DFT results

crystal; space group; system; expt.; method; remark; result
Ti2Pd3; C2/m; Cd substituting for Ti, 1 in 12; -; r2SCAN+D3(BJ)-ATM; -; density of states within about 0.4 eV of the Fermi level 0.703 states/eV per atom
Ag4Au3; C2/m; -; -; PET-OMat-S (machine-learned potential); without LO-TO splitting; top optical phonon 158 cm-1
Al2ZnO4; Cmcm; -; Al2ZnO4 (gahnite, Fd-3m): formation enthalpy -493.6 kcal/mol, or -3.058 eV/atom (298 K); GGA-PBEsol; -; energy of formation -2.57 eV/atom
Y4Co3Ga; Pmm2; -; -; PET-OMat-S (machine-learned potential); -; bulk modulus 68 GPa
Ga4N3P; Pm; -; -; r²SCAN; -; "lattice constant a 5.488 Å; lattice constant b 3.344 Å; lattice constant c 5.836 Å"
(100)-oriented AlCu2LaMg surface; I-4m2; 6.2 Å thick film; -; HSE06; -; work function 3.35 eV
Mg2TiGeN4; Pmn21; -; -; PET-OMat-S+D3(BJ) (machine-learned potential); -; bulk modulus 147 GPa
ilmenite NiTiO3; R-3; Sc substituting for Ni, 1 in 8; -; r²SCAN; not the ground state; "net spin moment of the cell 13 μB; largest spin moment on one atom 1.632 μB"
HfZrCSi; P4/mmm; (110) surface, 5.0 Å film; -; r2SCAN+SOC; doubtful: it includes the strain energy of another functional's geometry; surface energy 1.06 J/m2
Zr3Hf2S7Se3; -; Sn_Hf (next to 2 S and 4 Se) in a sheet, 1/4 substitution; -; GGA-PBEsol; doubtful: it relaxed to a cell whose proportions differ from the given one's by over 8%; ionization energy 5.99 eV
Ag2Au; Immm; -; -; PBEsol+D3; -; "density of states within about 0.2 eV of the Fermi level 0.265 states/eV per atom; mean Fermi velocity 11.79 10⁵ m/s"
AlGaSc2N4; Cm; Si_Al, 1/4 substitution; -; r2SCAN0; -; "calculated widest gap near the Fermi level 2.248 eV; net spin moment of the cell 1 μB; largest spin moment on one atom 0.085 μB"
Zn2MgSeTe2; P3m1; I_Te (next to 3 Mg and 1 Zn), 1/18 substitution; -; HSE06; -; substitution energy 0.97 eV
Cr2W2CN3; P-6m2; neutral C_i, 32-atom supercell; -; GGA-PBEsol; -; density of states within about 0.4 eV of the Fermi level 0.575 states/eV per atom
GaCu2Y2; Cmmm; -; -; GGA-PBEsol; -; lowest optical phonon at the zone centre (negative if imaginary) 86.21 cm⁻¹
(10-10)-oriented GaFe3Ta2 surface; P63/mmc; 4.2 Å thick film; -; GGA-PBEsol; -; work function 4.21 eV